Computed values

RbAuC$_2$ (rubidium gold carbide) [P4/mmm] by r2SCAN (remark: doubtful: two programs disagree under PBEsol) -> mean distance from Au to its 2 nearest neighbours 1.976 Å